Calculations on orthorhombic MnCoB [Ima2, #46] with r2SCAN yield a Co–neighbour distance averaged over the 15 closest atoms of 2.513 Å.
With r2SCAN, we obtain for orthorhombic Fe3CoB2 [Fmm2, #42] a Co–neighbour distance averaged over the 15 closest atoms of 2.488 Å.